Simulation summary

| formula | symmetry | method | result |
|---|---|---|---|
| MgNbGe | P4/nmm, tetragonal | DFT-r2SCAN | mean Bader basin volume (Mg) 6.5 Å³; mean Bader basin volume (Nb) 18.1 Å³; mean Bader basin volume (Ge) 31.4 Å³ |
| Ba2Ag3Al4Ge | P-4m2, tetragonal | DFT-r2SCAN | wavelength (dip in reflectance) 460 nm; reflectance (dip in reflectance) 47 % |